With harmonic transition-state theory on rev-vdW-DF2, we obtain for HCOOH* dissociation to COOH* + H* on CO/Ru(0001) with 5.9 CO species/nm² (1.02 nm² surface supercell) (remark: this method missed its lab check on clean surfaces' barriers; the barrier may be too high, as the path starts above the reactants' lowest state) a 200 °C forward rate constant, log10(k/s⁻¹) of 8.3, a 300 °C forward rate constant, log10(k/s⁻¹) of 9.1, a 400 °C forward rate constant, log10(k/s⁻¹) of 9.7 and a log10(k_rev/s⁻¹) at 300 °C, per site at unit coverages of 2.7.
Calculations on an arsenic–silicon defect pair (As_{Si}–Si_{C}) in 4H-silicon carbide in P63mc, No. 186 (4H polytype, charge 0, spin 1/2, on the hexagonal site of C and the quasi-cubic site of Si, about Cs symmetry, nucleus: Si with 3 Si at 2.16 to 2.18 Å and 1 As at 2.21 Å, part of the defect, 2.21 Å from the atom with the most spin) with DFT-HSE06 (remark: this charge is never the stable one; rough, as it's sensitive to the k-mesh; the isotropic part lacks core polarization) yield a ²⁹Si isotropic hf coupling (Axx + Ayy + Azz)/3 of -24.3 MHz and an anisotropic ²⁹Si hyperfine constant b (A∥ = a + 2b) of -1.24 MHz.
Calculations on the step in which adsorbed CCH2CHCC and adsorbed O react to give adsorbed CCHCHCC and adsorbed OH on Ir(100) with r2SCAN+rVV10//rev-vdW-DF2 (remark: not checked against measurements) yield a reaction energy E_rxn, non-interacting separate adsorbates of -0.27 eV.
With DFT-r2SCAN, we obtain for a boron–silicon defect pair (B_{Si}–Si_{Hf}) in hafnium silicate (HfSiO4) in I41/amd, No. 141 (charge -1, atom: Si with 5 O at 1.70 to 1.91 Å, part of the defect) a QTAIM atomic charge of Si in the ground state of 3.19 e and a shift in the QTAIM atomic charge of Si from its value in the defect-free crystal of 0.00 e.
Calculations on an oxygen–hydrogen defect pair (O_{N}–H_{i}) in aluminum nitride (AlN) (spin magnetic moments of 1 and 0 μB in charge states +1 and 0, respectively) with DFT-HSE06 (remark: one charge is never the lowest (negative U); such energies were too low in their lab check) yield a vertical optical emission energy, conduction band to defect, charge +1 before capture of 2.54 eV, a vertical absorption energy for exciting an electron from the defect at charge 0 to the conduction band of 5.33 eV, a classical (Franck-Condon) emission energy for radiative hole capture at charge 0 of 0.27 eV and a vertical optical transition energy for hole ionization at q = +1 of 3.06 eV.
With PBEsol on r2SCAN geometries, we obtain for diffusion of interstitial manganese in titanium disilicide (TiSi2) in Cmcm, No. 63 (a < c < b) (remark: not checked against measurements) a migration energy in the (010) plane of 3.91 eV, an upper bound on the barrier to 3D long-range migration, Em of 3.99 eV and a solution energy at the highest saddle point, relative to bulk Mn of 4.62 eV.
With G0W0 from r2SCAN + r2SCAN relaxation energies, we obtain for oxygen-site phosphorus (P_{O}) in zirconium silicate (ZrSiO4) in I41/amd, No. 141 (remark: an unsure finite-size correction; the host's gap may be too narrow; not converged with the cell's size; not checked against measurements) a (5+/3+) charge transition level above the VBM of 2.81 eV and a (3+/+) charge transition level above the VBM of 3.13 eV.
Calculations on a SnS2-supported SnSSe layer (S-Sn-Se bottom to top) under the AbC AbC → AbC BcA sliding transition (atomic planes listed from the bottom, A/B/C for anions, layers strained to share one in-plane unit cell) with optB86b-vdW (remark: not checked against measurements; sensitive to the choice of valence shells) yield an E_bind in the AbC AbC stacking of 20.33 meV Å⁻², a sliding barrier relative to AbC AbC stacking of 29.30 meV per unit cell, a sliding barrier per area out of AbC AbC stacking of 2.460 meV Å⁻², an energy barrier for sliding out of AbC BcA stacking of 9.50 meV per unit cell and a peak interlayer shear stress out of AbC AbC stacking of 500 MPa.
With PBE0-D3(BJ)//ωB97X-D3(BJ), we obtain for the gas-phase dissociative electron attachment e⁻ + Y(iPr)Cl2 → Y(iPr)Cl + Cl⁻ (remark: not checked against measurements) a reaction threshold energy from thermochemistry at 0 K of 1.78 eV.
Calculations on the reaction CH2* → CH* + H* (decomposition of an adsorbed fragment; the group's H moves to a surface Ge atom that is three or more bonds from its site) bridging neighbouring atoms of two dimers in one row (Ge and Ge) on 2×1-reconstructed Si(001) surface with its top layer of Ge, otherwise clean (2.36 nm² surface cell) with r2SCAN+rVV10 (remark: its k-points omit Γ, so the gap may be too wide; the surface rearranged as it relaxed) yield an E_HOMO (slab, vs. vacuum, before reaction) of -5.17 eV and a slab LUMO energy relative to vacuum before the reaction step of -4.41 eV.
With DFT-HSE06, we obtain for an O vacancy with added S near the interface of amorphous SiO2 on amorphous InGaZnO4 (6.4 Å into the amorphous InGaZnO4 from interface 1) (remark: one site in one model; the glass itself may hold the carrier; the passivant doesn't stay bonded at the defect; includes a wider rearrangement of the stack; an unsure charge correction; this method missed its lab check) an ε(+6/+4) − E_VBM, a-InGaZnO4 of 1.88 eV.
With transition-state theory on r2SCAN+rVV10, we obtain for the etch step (*Ge)3GeBr + HF(g) → (*Ge)3GeF + HBr(g) (HF replacing Br) on Ge(111), with one Br on each top Ge atom (1.25 nm² cell) (remark: this method missed its lab check on barriers; a higher saddle may lie on the way) a log10(rate/s⁻¹) per free site, from the gas at 1 Torr and 25 °C of -16.5, a log10(rate/s⁻¹) per free site, from the gas at 1 Torr and 250 °C of -8.2, a log10(rate/s⁻¹) per free site, from the gas at 1 Torr and 600 °C of -3.7, a log10 of the first-order rate constant in s⁻¹ for reaction of the adsorbed reactant at 25 °C of -11.2 and a log10 of the first-order rate constant in s⁻¹ for reaction of the adsorbed reactant at 250 °C of -1.7.
Calculations on Ca-Zr co-doped wurtzite AlN with 8.33% Ca and 8.33% Zr on the cation sites ((0001) thin film, -1% epitaxial strain, one Al40Ca4Zr4N48 SQS supercell, lowest unconstrained path found for ferroelectric switching of 48 f.u.) with DFT-PBEsol (remark: not checked against measurements) yield a barrier height for polarization switching of 71.6 meV per formula unit.
Calculations on the reaction AsH3(g) → AsH2* + H* (dissociative adsorption; AsH2 goes to the Ga atom and H to the As atom) at two bonded surface atoms (bare Ga and bare As) on clean (110) face of In0.5Ga0.5As (surface cell area 1.46 nm²) with transition-state theory on ωB97M-V//r2SCAN+rVV10 (remark: r2SCAN+rVV10 missed its lab check on barriers; one random arrangement of the alloy) yield a log10(rate/s⁻¹) per free site from the gas at 1 Torr, 400 °C of -3.6, a log10(rate/s⁻¹) per free site from the gas at 1 Torr, 550 °C of -2.3, a log10(rate/s⁻¹) per free site from the gas at 1 Torr, 700 °C of -1.4, a log₁₀ of the first-order rate constant for reaction from the adsorbed state, in s⁻¹, at 400 °C of 2.1, a log₁₀ of the first-order rate constant for reaction from the adsorbed state, in s⁻¹, at 550 °C of 4.0 and a log₁₀ of the first-order rate constant for reaction from the adsorbed state, in s⁻¹, at 700 °C of 5.3.
With DFT-HSE06, we obtain for zirconium-site niobium (Nb_{Zr}) in m-zirconia (spin magnetic moments of 1 and 2 μB in charge states 0 and -1, respectively) (remark: such values missed their lab check) a lattice relaxation energy in charge state 0, starting from the relaxed structure of charge state -1 of 0.88 eV, a Huang–Rhys factor on the q = 0 potential energy surface, starting from the q = -1 structure of 15, an effective phonon energy at charge 0, 0/-1 configuration coordinate of 54 meV, a lattice relaxation energy in charge state -1, starting from the relaxed structure of charge state 0 of 0.83 eV, a Huang–Rhys factor on the q = -1 potential energy surface, starting from the q = 0 structure of 14 and an effective phonon energy at charge -1, 0/-1 configuration coordinate of 51 meV.
Calculations on a tungsten–vacancy defect pair (W_{Hf}–V_{O}) in m-hafnium oxide (4-coordinate O site, mean O–Hf bond length 2.20 Å, spin-only moments 2 μB (charge 0) and 3 μB (charge -1), charge -1 in a higher-lying local minimum) with DD-r2SCAN (remark: such values missed their lab check) yield a vertical optical emission energy, conduction band to defect, charge 0 before capture of 0.07 eV and a vertical absorption energy for exciting an electron from the defect at charge -1 to the conduction band of 1.73 eV.